Relaxed structures from a DFT study of these cases:
- a Si dangling bond (backed by three N) with added S near the interface of SiO2 on Si3N4
- a Si dangling bond (backed by three N) near the interface of SiO2 on Si3N4

They can include metastable forms and reference structures, such as a clean host or a free molecule. Learned potentials proposed many of the starting structures, and made any amorphous part.

A periodic cell (H10N81O75SSi97, charge -3), relaxed in HSE06:
264
Lattice="11.3 0 0 0 11.3 0 0.0291 0.0511 25.4063" pbc="T T T"
O 6.279 10.066 0.038
Si 6.883 8.557 0.097
O 8.988 5.878 0.323
N 1.75 6.392 0.332
Si 3.215 9.625 0.281
O 10.509 10.514 0.32
N 10.69 7.81 0.408
O 5.03 5.777 0.585
N 4.202 8.242 0.627
Si 9.606 2.132 0.702
O 11.059 2.842 0.889
N 1.695 9.159 0.908
Si 6.138 4.672 1.02
Si 1.131 1.928 1.057
N 3.781 11.015 1.077
N 8.295 2.985 1.317
Si 3.449 3.741 1.335
Si 5.511 10.765 1.253
Si 9.976 6.563 1.423
N 6.277 0.892 1.615
N 6.704 7.856 1.626
O 2.533 2.445 1.661
N 5.075 3.393 1.651
N 9.241 0.75 1.817
Si 10.618 11.03 1.901
N 11.156 5.439 1.992
Si 1.48 6.055 1.973
Si 7.761 1.488 2.105
N 0.642 0.805 2.212
Si 5.069 8.178 2.166
N 2.665 4.886 2.314
N 7.104 5.187 2.36
Si 1.321 9.065 2.626
Si 5.487 2.027 2.69
N 5.192 9.799 2.699
Si 7.992 3.804 2.817
H 3.895 6.243 2.778
N 10.992 9.664 2.846
Si 7.356 6.852 2.877
N 9.115 7.046 2.888
Si 3.782 10.803 2.881
H 10.268 8.973 3.004
N 4.601 6.875 3.121
N 1.493 7.415 3.109
N 7.03 2.447 3.404
Si 10.913 4.59 3.489
N 2.374 10.081 3.549
N 4.339 1.035 3.554
N 0.811 3.379 3.707
Si 0.638 1.655 3.827
N 9.401 3.859 3.796
Si 2.36 4.159 3.85
H 9.702 1.955 4.208
N 10.385 1.249 4.442
N 6.711 7.361 4.421
N 11.101 5.955 4.626
Si 9.61 6.733 4.585
N 3.579 3.375 4.659
N 1.934 1.112 4.817
Si 1.351 6.759 4.792
Si 5.029 6.976 4.792
Si 3.536 1.74 4.94
N 2.381 5.462 4.881
Si 1.846 10.716 5.105
N 8.368 5.632 5.201
H 7.349 2.489 5.327
N 4.289 8.262 5.42
Si 8.948 4.086 5.526
N 0.272 10.475 5.671
Si 10.204 0.331 5.841
Si 7.638 7.019 5.825
N 9.191 7.891 5.814
N 4.909 5.578 5.877
N 8.024 2.753 6.045
Si 3.429 4.662 6.082
N 1.592 7.661 6.233
H 10.883 4.963 6.331
N 2.886 10.231 6.41
N 8.89 10.687 6.403
N 4.208 1.457 6.524
Si 3.153 8.485 6.513
N 10.181 4.31 6.651
S 5.979 9.956 6.776
Si 9.414 9.12 7.012
Si 4.139 11.152 7.168
N 10.759 0.932 7.311
N 6.817 6.801 7.306
Si 5.741 5.381 7.356
Si 0.441 10.749 7.373
Si 4.367 3.001 7.482
N 2.27 5.187 7.469
Si 7.408 2.593 7.67
N 6.045 3.652 7.67
Si 1.856 6.798 7.746
Si 7.846 10.883 7.859
N 10.931 9.361 7.964
N 6.768 1.057 8.149
N 3.264 7.755 8.144
Si 6.641 8.316 8.131
N 8.142 9.052 8.173
N 1.604 0.341 8.26
N 0.6 3.227 8.341
Si 10.282 3.88 8.266
Si 0.468 1.577 8.478
N 8.924 2.858 8.572
Si 2.035 4.055 8.713
N 4.906 5.638 8.816
N 3.37 3.016 8.948
N 4.147 11.16 8.886
N 0.725 7.054 9.051
N 8.877 11.296 9.225
Si 0.355 8.703 9.336
Si 4.309 7.112 9.371
Si 5.623 0.652 9.486
H 5.177 4.961 9.512
Si 9.348 1.59 9.636
N 10.252 5.007 9.564
N 5.671 8.185 9.569
Si 2.554 11.16 9.576
N 11.02 1.386 10.039
N 1.766 9.652 9.959
H 9.381 5.033 10.07
N 1.71 4.83 10.244
Si 0.303 5.815 10.214
N 6.506 10.68 10.29
N 5.197 1.778 10.581
Si 3.666 2.342 10.559
Si 8.054 11.262 10.696
N 2.313 1.146 10.806
N 10.935 8.781 10.907
Si 5.872 9.24 10.895
N 8.4 1.672 11.048
N 3.806 6.614 10.994
H 8.816 7.139 11.036
Si 0.619 0.992 11.411
Si 2.917 5.117 11.397
Si 1.17 9.331 11.518
Si 10.002 7.631 11.748
N 3.612 3.604 11.821
N 11.183 6.339 11.854
O 7.022 8.818 12.01
N 4.461 9.269 11.951
Si 3.746 7.729 12.298
N 0.876 10.777 12.34
N 8.701 10.846 12.282
Si 9.051 1.26 12.532
N 2.035 8.145 12.486
N 10.748 1.703 12.657
O 2.257 5.57 12.835
O 5.645 4.799 12.944
Si 1.142 6.728 12.951
Si 7.429 10.037 13.028
N 6.075 11.143 13.107
Si 4.532 3.621 13.28
N 9.638 8.255 13.312
Si 4.592 10.324 13.339
H 10.126 9.134 13.445
O 3.229 11.165 13.602
O 8.032 1.713 13.75
N 4.682 7.123 13.739
O 5.393 2.35 13.759
Si 1.653 10.826 13.834
Si 6.035 6.041 13.887
O 7.488 6.819 13.885
Si 6.494 1.232 14.008
Si 0.108 1.981 14.164
O 1.202 3.16 14.225
O 0.788 6.958 14.537
Si 8.438 8.016 14.493
O 0.906 0.665 14.679
O 3.608 3.852 14.68
N 7.596 9.508 14.677
O 1.423 9.533 14.761
N 4.856 9.605 14.924
Si 4.517 7.975 15.224
O 10.281 2.298 15.267
O 6.236 5.242 15.303
Si 2.262 3.354 15.438
Si 1.506 8.091 15.449
O 6.402 0.587 15.528
Si 6.302 10.245 15.625
O 3.034 7.704 15.784
O 9.126 7.771 15.943
O 2.442 1.928 16.27
O 5.577 7.433 16.363
O 1.508 4.383 16.507
Si 6.31 6.019 16.7
Si 10.264 2.014 16.839
O 10.45 5.759 16.847
O 0.842 8.235 16.915
O 8.785 1.514 17.18
Si 9.28 6.806 17.215
O 6.198 9.975 17.245
O 0.106 0.977 17.287
Si 1.712 0.912 17.355
Si 0.189 4.671 17.434
O 7.787 6.165 17.363
O 1.989 10.587 17.49
O 10.586 3.357 17.648
O 5.468 5.107 17.699
Si 1.245 9.261 18.105
O 4.702 2.752 18.336
Si 7.985 1.774 18.542
O 7.293 3.239 18.537
O 9.676 7.525 18.628
Si 5.859 10.758 18.614
O 6.838 0.705 18.743
O 2.285 1.554 18.735
Si 5.81 3.882 18.671
O 11.122 9.719 18.736
O 4.398 0.133 18.765
O 0.584 5.136 18.917
Si 3.849 1.618 19.116
O 2.104 8.404 19.216
Si 9.993 8.853 19.507
O 9.047 1.497 19.718
O 8.583 9.605 19.712
O 6.059 9.818 19.928
O 5.733 4.57 20.118
O 3.824 6.517 20.169
Si 0.751 4.951 20.509
Si 2.514 7.442 20.479
O 3.948 2.089 20.654
O 1.862 3.789 20.697
Si 7.41 9.805 20.825
O 1.327 6.417 20.946
Si 4.842 5.565 21.022
O 10.59 8.715 21.017
Si 8.988 0.956 21.239
O 10.677 4.494 21.288
Si 3.143 3.209 21.496
O 7.699 11.274 21.499
O 10.271 11.332 21.56
O 2.911 8.395 21.731
O 4.019 4.5 21.925
O 5.836 6.49 21.854
O 7.36 8.617 21.919
O 8.978 2.363 22.04
Si 10.867 9.926 22.093
O 1.151 10.2 22.273
Si 10.083 3.488 22.463
O 2.678 2.415 22.795
Si 6.865 7.313 22.782
O 11.32 2.586 22.945
Si 2.185 9.157 22.956
O 8.104 6.354 23.198
O 10.207 9.449 23.464
Si 1.419 2.863 23.682
O 9.403 4.27 23.696
O 1.424 4.541 23.713
O 1.269 8.118 23.797
O 3.62 6.427 23.92
O 3.18 9.825 24.035
N 6.113 7.712 24.241
Si 8.355 5.281 24.415
Si 2.495 5.425 24.583
H 9.483 1.727 24.725
O 1.5 1.798 24.891
O 6.975 4.613 24.962
Si 4.719 7.049 24.981
Si 9.971 9.217 25.048
O 8.429 8.861 25.11
O 3.274 4.142 25.186
Si 1.057 7.925 25.395

A periodic cell (H10N81O75SSi97, charge +3), relaxed in HSE06:
264
Lattice="11.3 0 0 0 11.3 0 0.0291 0.0511 25.4063" pbc="T T T"
Si 6.912 8.585 0.17
O 6.293 10.098 0.16
N 1.814 6.437 0.32
Si 3.213 9.666 0.266
O 10.543 10.576 0.33
O 8.986 5.892 0.35
N 10.735 7.853 0.417
Si 9.592 2.187 0.672
O 5.044 5.883 0.71
N 4.209 8.309 0.693
O 11.034 2.894 0.947
N 1.695 9.225 0.877
Si 6.149 4.727 1.015
Si 1.119 1.999 1.051
N 3.832 11.013 1.172
N 8.26 3.014 1.314
Si 3.476 3.772 1.304
Si 5.527 10.855 1.294
Si 10.018 6.594 1.369
O 2.532 2.506 1.684
N 5.094 3.441 1.695
N 6.287 0.898 1.794
N 6.657 7.95 1.766
N 9.257 0.812 1.851
Si 1.527 6.096 1.931
Si 10.625 11.093 1.887
N 11.206 5.483 1.981
N 0.666 0.868 2.241
Si 7.795 1.542 2.155
Si 5 8.157 2.202
N 2.732 4.926 2.33
N 7.103 5.236 2.382
Si 1.269 9.131 2.549
Si 5.511 2.126 2.753
Si 8.017 3.862 2.792
H 3.893 6.237 2.922
Si 7.41 6.869 2.869
N 9.15 7.071 2.875
H 10.242 9.016 2.893
N 10.965 9.727 2.858
Si 3.661 10.986 2.919
N 5.003 9.803 3.004
N 1.485 7.5 3.051
N 4.473 6.984 3.298
Si 10.956 4.625 3.441
N 7.059 2.53 3.453
N 2.303 10.149 3.529
N 4.284 1.21 3.647
N 0.854 3.431 3.74
N 9.457 3.874 3.745
Si 0.665 1.713 3.819
Si 2.371 4.213 3.841
H 9.703 1.929 4.141
N 10.432 1.323 4.483
Si 9.641 6.726 4.523
N 6.779 7.266 4.485
N 11.14 5.997 4.63
N 2.398 5.631 4.742
Si 1.329 6.888 4.682
Si 5.157 6.964 4.84
S 5.46 9.801 4.767
N 1.92 1.151 4.906
N 3.449 3.501 4.986
Si 1.783 10.738 5.046
Si 3.506 1.831 5.109
H 7.426 2.462 5.213
N 8.446 5.589 5.192
Si 9.025 4.039 5.465
N 4.704 8.492 5.559
N 0.25 10.446 5.684
Si 10.254 0.375 5.828
N 9.212 7.864 5.792
Si 7.736 6.925 5.866
N 8.072 2.715 5.974
Si 3.288 4.96 5.966
N 4.845 5.701 6.027
N 1.787 7.713 6.154
H 10.891 4.962 6.325
N 2.883 10.246 6.312
N 8.925 10.723 6.364
Si 3.266 8.592 6.542
N 10.214 4.27 6.625
N 4.063 1.545 6.764
Si 9.411 9.125 6.884
Si 3.338 0.15 7.394
N 10.812 0.876 7.357
N 2.332 5.201 7.401
Si 5.776 5.287 7.43
N 6.968 6.627 7.391
Si 0.398 10.674 7.383
Si 7.474 2.482 7.555
N 6.054 3.556 7.629
Si 1.918 6.851 7.704
N 6.785 0.833 7.887
N 7.924 9.145 7.917
Si 8.052 10.929 7.86
N 10.848 9.31 7.961
Si 4.673 2.599 8.135
N 3.378 7.756 8.094
N 1.735 0.291 8.213
Si 10.255 3.853 8.239
N 0.595 3.217 8.296
Si 6.888 7.975 8.404
Si 0.531 1.575 8.482
N 8.935 2.75 8.525
Si 1.967 4.116 8.672
N 4.104 10.894 8.82
N 3.261 3.116 8.928
N 4.955 5.588 8.865
N 0.735 7.012 8.959
Si 5.638 0.383 9.204
Si 0.285 8.628 9.34
N 8.903 11.25 9.28
Si 4.346 7.078 9.404
N 10.223 4.991 9.529
H 5.265 5.005 9.632
N 5.75 8.133 9.612
Si 9.411 1.548 9.673
N 5.103 1.881 9.709
Si 2.575 10.997 9.71
N 1.688 9.577 9.937
N 11.112 1.309 10.02
N 1.712 4.856 10.194
H 9.441 4.861 10.157
Si 0.28 5.799 10.211
N 6.465 10.692 10.285
Si 3.587 2.354 10.479
N 2.4 1.066 10.794
Si 8.027 11.278 10.752
N 10.884 8.697 10.893
N 8.433 1.676 11.046
N 3.827 6.59 10.976
Si 5.874 9.24 10.976
H 8.779 7.06 11.067
Si 2.945 5.081 11.361
Si 0.611 0.926 11.481
Si 1.122 9.237 11.539
N 3.699 3.546 11.726
N 11.172 6.283 11.84
Si 9.958 7.558 11.8
N 4.441 9.249 11.933
O 7.072 8.825 11.986
Si 3.749 7.69 12.325
N 0.916 10.715 12.315
N 8.693 10.847 12.284
N 2.02 8.049 12.418
Si 9.064 1.256 12.572
N 10.77 1.669 12.649
O 2.263 5.478 12.782
O 5.601 4.797 12.924
Si 1.148 6.641 12.961
Si 7.454 10.01 13.084
N 6.083 11.114 13.058
Si 4.537 3.599 13.303
N 9.602 8.213 13.33
Si 4.602 10.3 13.377
O 5.399 2.287 13.61
H 10.211 8.989 13.564
O 3.236 11.153 13.555
O 8.019 1.704 13.739
N 4.661 7.107 13.725
Si 6.02 6.014 13.913
O 7.455 6.813 13.875
Si 1.678 10.777 13.855
Si 6.489 1.196 14.014
Si 0.118 1.948 14.198
O 1.223 3.109 14.206
O 0.813 6.902 14.523
O 3.602 3.792 14.643
Si 8.414 7.972 14.55
O 0.887 0.598 14.652
O 1.475 9.438 14.687
N 7.582 9.485 14.704
N 4.855 9.575 14.921
O 10.26 2.25 15.247
Si 4.514 7.942 15.245
O 6.211 5.194 15.3
O 6.367 0.554 15.505
Si 2.257 3.313 15.461
Si 1.515 8.033 15.479
Si 6.284 10.215 15.686
O 3.042 7.641 15.797
O 9.135 7.757 15.963
O 2.431 1.884 16.254
O 5.629 7.409 16.311
O 1.519 4.371 16.484
Si 6.328 5.978 16.711
Si 10.245 2.007 16.847
O 10.494 5.781 16.854
O 0.829 8.241 16.905
O 8.757 1.534 17.172
O 0.095 0.971 17.268
O 7.812 6.121 17.334
Si 9.299 6.787 17.25
O 6.15 9.959 17.277
Si 1.698 0.904 17.389
Si 0.208 4.668 17.442
O 1.976 10.581 17.482
O 10.588 3.365 17.612
O 5.459 5.116 17.716
Si 1.232 9.264 18.116
O 4.68 2.778 18.362
Si 7.967 1.785 18.549
O 7.273 3.246 18.556
O 6.833 0.697 18.728
O 2.267 1.574 18.746
Si 5.798 3.896 18.706
O 9.661 7.52 18.658
O 11.106 9.712 18.739
Si 5.829 10.769 18.654
O 4.374 0.15 18.781
O 0.615 5.117 18.922
Si 3.833 1.636 19.137
O 2.106 8.406 19.204
Si 9.982 8.857 19.53
O 9.04 1.51 19.716
O 8.572 9.603 19.753
O 6.038 9.831 19.961
O 5.739 4.604 20.149
O 3.849 6.556 20.204
Si 0.761 4.973 20.519
Si 2.524 7.466 20.474
O 3.943 2.102 20.678
O 1.85 3.802 20.756
Si 7.393 9.843 20.846
O 1.342 6.44 20.955
O 10.601 8.75 21.042
Si 4.848 5.59 21.054
Si 8.966 0.99 21.24
O 10.679 4.538 21.309
Si 3.156 3.229 21.513
O 7.679 11.312 21.514
O 10.247 0.074 21.604
O 2.914 8.456 21.717
O 5.821 6.504 21.949
O 8.96 2.401 22.044
O 4.015 4.53 21.965
O 7.333 8.682 21.984
Si 10.849 9.968 22.101
O 1.128 10.267 22.342
Si 10.066 3.521 22.445
O 2.694 2.438 22.829
Si 6.868 7.363 22.798
Si 2.198 9.218 22.925
O 11.291 2.621 22.982
O 8.125 6.433 23.243
O 10.172 9.466 23.485
Si 1.409 2.884 23.654
O 9.391 4.284 23.721
O 1.439 4.563 23.761
O 1.312 8.149 23.781
O 3.677 6.487 23.949
O 3.211 9.862 24.05
N 6.16 7.754 24.328
Si 8.364 5.319 24.397
Si 2.543 5.454 24.543
H 9.485 1.744 24.715
O 1.494 1.85 24.914
O 6.961 4.686 24.981
Si 4.75 7.097 25.01
Si 9.996 9.271 25.057
O 3.369 4.207 25.179
O 8.471 8.921 25.338
Si 1.087 7.953 25.35

A periodic cell (H10N81O75SSi97, charge -2, net moment 1 μB), relaxed in HSE06:
264
Lattice="11.3 0 0 0 11.3 0 0.0291 0.0511 25.4063" pbc="T T T"
O 6.273 10.065 0.047
Si 6.876 8.556 0.106
O 8.978 5.877 0.333
N 1.749 6.393 0.324
Si 3.207 9.633 0.271
O 10.508 10.518 0.315
N 10.691 7.813 0.409
O 5.018 5.795 0.621
N 4.192 8.25 0.634
Si 9.602 2.144 0.693
O 11.055 2.85 0.893
N 1.689 9.163 0.901
Si 1.128 1.937 1.048
Si 6.13 4.682 1.023
N 3.774 11.022 1.072
N 8.289 2.995 1.314
Si 3.448 3.749 1.328
Si 5.505 10.773 1.253
Si 9.977 6.567 1.413
N 6.274 0.897 1.615
N 6.68 7.858 1.645
O 2.525 2.461 1.664
N 5.072 3.401 1.657
N 9.242 0.761 1.813
Si 10.615 11.039 1.89
N 11.155 5.445 1.992
Si 1.48 6.058 1.961
Si 7.76 1.493 2.098
N 0.643 0.812 2.206
Si 5.046 8.197 2.171
N 2.675 4.901 2.314
N 7.089 5.196 2.376
Si 1.31 9.069 2.611
Si 5.486 2.034 2.685
N 5.178 9.814 2.709
Si 7.986 3.809 2.811
H 3.881 6.261 2.826
N 10.987 9.675 2.845
Si 7.362 6.859 2.872
N 9.116 7.052 2.89
Si 3.766 10.82 2.867
H 10.262 8.981 2.987
N 1.482 7.42 3.101
N 4.523 6.952 3.187
N 7.029 2.451 3.403
N 4.327 1.048 3.547
Si 10.912 4.594 3.481
N 2.37 10.075 3.547
N 0.813 3.39 3.707
Si 0.638 1.667 3.809
N 9.398 3.869 3.79
Si 2.361 4.168 3.842
H 9.701 1.97 4.188
N 10.387 1.271 4.435
N 6.719 7.365 4.433
N 11.099 5.959 4.632
Si 9.61 6.735 4.577
N 3.567 3.382 4.673
N 1.923 1.114 4.812
Si 1.346 6.757 4.77
Si 5.068 6.977 4.81
Si 3.526 1.743 4.933
N 2.389 5.474 4.873
Si 1.814 10.719 5.082
N 8.373 5.632 5.21
H 7.374 2.461 5.299
Si 8.952 4.079 5.516
N 4.378 8.323 5.506
N 0.248 10.477 5.664
Si 10.219 0.363 5.833
Si 7.651 7.012 5.837
N 9.185 7.901 5.81
N 4.9 5.602 5.895
N 8.038 2.734 6.027
Si 3.424 4.66 6.079
N 1.638 7.657 6.209
H 10.882 4.952 6.333
N 2.83 10.228 6.407
N 8.895 10.724 6.403
N 4.196 1.447 6.519
N 10.174 4.302 6.649
Si 3.135 8.511 6.564
S 5.753 9.771 6.578
Si 9.404 9.138 6.98
Si 4.09 11.148 7.152
N 10.766 0.934 7.316
N 6.824 6.817 7.314
Si 5.754 5.368 7.367
Si 0.44 10.748 7.37
Si 4.361 2.996 7.48
N 2.274 5.182 7.46
Si 7.416 2.553 7.641
N 6.053 3.62 7.659
Si 1.858 6.786 7.743
Si 8.01 10.947 7.917
N 10.908 9.359 7.956
N 6.79 0.953 8.07
N 3.267 7.745 8.149
Si 6.595 8.348 8.108
N 8.068 9.148 8.119
N 1.606 0.337 8.263
N 0.598 3.231 8.323
Si 10.274 3.872 8.262
Si 0.478 1.583 8.484
N 8.916 2.836 8.572
Si 2.031 4.053 8.709
N 4.925 5.633 8.823
N 3.363 3.013 8.935
N 4.155 11.116 8.862
N 0.713 7.046 9.029
N 8.945 0.021 9.295
Si 0.344 8.696 9.332
Si 4.318 7.104 9.384
Si 5.631 0.607 9.451
H 5.179 4.951 9.522
N 10.251 4.99 9.566
N 5.662 8.206 9.559
Si 2.559 11.143 9.577
Si 9.375 1.632 9.699
N 1.761 9.639 9.945
N 11.053 1.429 10.058
H 9.376 5.047 10.062
N 1.717 4.833 10.234
Si 0.302 5.808 10.212
N 6.529 10.677 10.286
N 5.226 1.789 10.488
Si 3.686 2.336 10.54
Si 8.059 11.285 10.738
N 2.344 1.128 10.802
N 10.934 8.774 10.902
Si 5.884 9.242 10.906
N 3.819 6.605 10.994
H 8.82 7.133 11.034
N 8.407 1.696 11.089
Si 0.642 0.991 11.428
Si 2.927 5.105 11.393
Si 1.174 9.321 11.514
N 3.631 3.59 11.805
N 11.188 6.334 11.846
Si 10.002 7.625 11.753
O 7.04 8.82 12.006
N 4.471 9.265 11.95
Si 3.756 7.722 12.302
N 0.894 10.77 12.335
N 8.708 10.854 12.304
N 2.041 8.13 12.469
Si 9.066 1.264 12.572
N 10.764 1.696 12.671
O 2.261 5.555 12.826
O 5.645 4.794 12.94
Si 1.15 6.716 12.948
Si 7.439 10.029 13.045
N 6.085 11.137 13.104
Si 4.538 3.614 13.283
N 9.636 8.248 13.313
Si 4.602 10.317 13.347
H 10.151 9.107 13.472
O 3.239 11.162 13.596
O 5.401 2.337 13.739
N 4.684 7.116 13.736
O 8.039 1.706 13.782
Si 1.666 10.816 13.837
Si 6.038 6.032 13.889
O 7.488 6.814 13.879
Si 6.498 1.222 14.022
Si 0.124 1.974 14.181
O 1.219 3.15 14.227
O 0.795 6.949 14.529
Si 8.439 8.002 14.502
O 0.916 0.65 14.683
O 3.617 3.841 14.676
O 1.438 9.514 14.746
N 7.596 9.496 14.687
N 4.86 9.594 14.924
Si 4.519 7.963 15.227
O 10.293 2.294 15.274
O 6.239 5.231 15.301
Si 2.273 3.347 15.448
O 6.393 0.573 15.534
Si 1.511 8.079 15.452
Si 6.3 10.231 15.64
O 3.037 7.688 15.786
O 9.133 7.76 15.944
O 2.447 1.92 16.275
O 5.588 7.423 16.355
O 1.518 4.379 16.509
Si 6.316 6.007 16.7
Si 10.268 2.011 16.848
O 10.46 5.755 16.847
O 0.84 8.233 16.91
O 8.785 1.519 17.18
Si 9.286 6.795 17.22
O 0.108 0.97 17.289
O 6.19 9.961 17.254
Si 1.713 0.906 17.363
Si 0.198 4.668 17.439
O 7.793 6.153 17.359
O 1.988 10.58 17.49
O 10.596 3.354 17.655
O 5.467 5.102 17.698
Si 1.241 9.257 18.105
O 4.698 2.751 18.339
Si 7.982 1.771 18.544
O 7.289 3.235 18.541
O 9.673 7.519 18.631
Si 5.854 10.753 18.622
O 6.839 0.697 18.736
O 2.282 1.55 18.741
Si 5.807 3.88 18.675
O 11.116 9.714 18.734
O 4.395 0.132 18.767
O 0.589 5.139 18.921
Si 3.848 1.616 19.12
O 2.099 8.398 19.213
Si 9.988 8.849 19.509
O 9.044 1.494 19.719
O 8.577 9.598 19.72
O 6.052 9.816 19.936
O 5.731 4.572 20.121
O 3.824 6.519 20.172
Si 0.75 4.952 20.513
Si 2.511 7.441 20.477
O 3.949 2.089 20.657
O 1.856 3.787 20.704
Si 7.404 9.806 20.831
Si 4.839 5.565 21.025
O 1.327 6.416 20.954
O 10.587 8.716 21.019
Si 8.979 0.958 21.241
O 10.673 4.5 21.293
Si 3.142 3.208 21.495
O 7.691 11.276 21.502
O 10.26 11.335 21.571
O 2.907 8.402 21.727
O 4.014 4.501 21.929
O 5.83 6.488 21.867
O 7.35 8.624 21.933
O 8.968 2.367 22.041
Si 10.856 9.927 22.094
O 1.139 10.207 22.284
Si 10.073 3.492 22.461
O 2.674 2.414 22.794
Si 6.858 7.317 22.785
Si 2.179 9.162 22.947
O 11.307 2.589 22.952
O 8.103 6.364 23.207
O 10.19 9.442 23.464
Si 1.412 2.862 23.672
O 9.392 4.27 23.702
O 1.421 4.54 23.714
O 1.268 8.119 23.792
O 3.624 6.431 23.925
O 3.177 9.827 24.031
N 6.112 7.708 24.256
Si 8.349 5.286 24.415
Si 2.495 5.425 24.572
H 9.479 1.735 24.719
O 1.497 1.802 24.889
O 6.962 4.631 24.97
Si 4.714 7.053 24.989
Si 9.967 9.219 25.047
O 3.282 4.15 25.183
O 8.428 8.859 25.154
Si 1.055 7.926 25.385
